Computed values

formula & case & functional & remark & result \\
\hline
an isolated pair of neutral Ge and Pb atoms & lowest electronic state found, relative to the separate atoms & scalar-relativistic PBE0 & not checked against measurements; lacks spin-orbit coupling, which matters here & interaction energy (1.8 Å apart) 4.421 eV; interaction energy (2 Å apart) 0.488 eV; interaction energy (2.2 Å apart) -1.479 eV; interaction energy (2.4 Å apart) -2.163 eV \\
sodium–tellurium neutral-atom pair in isolation & lowest electronic state found, relative to the separate atoms & scalar-relativistic CCSD(T) & not checked against measurements & interaction energy (0.25 Å apart) 6293.0 eV; interaction energy (0.3 Å apart) 4177.2 eV; interaction energy (0.35 Å apart) 2917.3 eV; interaction energy (0.45 Å apart) 1497.5 eV; interaction energy (0.5 Å apart) 1103.3 eV; interaction energy (0.6 Å apart) 639.1 eV \\